formula  theory  remark  result
H in the Rh matrix with 2000 ppm Ir solute at −1.5 GPa and a temperature of 150 °C  DFT-PBE  positive pressure is hydrostatic tension  hopping barrier 0.493 eV; binding energy at the trapping site -0.0128 eV
H in the W matrix with 200 ppm Hf solute at +0.8 GPa and a temperature of 280 °C  DFT-PBE  positive pressure is hydrostatic tension  hopping barrier 0.158 eV; binding energy at the trapping site 0.239 eV
H in the Ir matrix with 100 ppm Ti solute at a temperature of 500 °C  VASP (PBEsol)  -  hopping barrier 0.513 eV; binding energy at the trapping site 0.123 eV; common logarithm of the apparent Sieverts' law solubility coefficient in mol/(m³ √Pa) -5.53; common logarithm of the permeability in mol/(m s √Pa) -15.40
H in Cu with 100 ppm Ca at 155 °C  DFT-PBE  -  hopping barrier 0.355 eV; binding energy at the trapping site 0.180 eV
H dissolved in W with a vacancy fraction of 10 ppm at T = 500 °C  DFT-PBE  -  hopping barrier 0.159 eV; binding energy at the trapping site 1.29 eV
H in the Cu matrix with 200 ppm Y solute at a temperature of 300 °C  VASP (PBEsol)  -  hopping barrier 0.410 eV; binding energy at the trapping site 0.0874 eV; common logarithm of the apparent Sieverts' law solubility coefficient in mol/(m³ √Pa) -2.91; common logarithm of the permeability in mol/(m s √Pa) -12.79